Calculated properties

| Formula | Symmetry | Case | Functional | Lowest optical phonon at the zone centre (negative if imaginary) [cm⁻¹] |
|---|---|---|---|---|
| ScBiSb2Se2Te4 | #6 | biaxially strained by +0.5% in the (010) plane | PET-MAD-S 1.6+D3(BJ) (machine-learned potential) | 35.75 |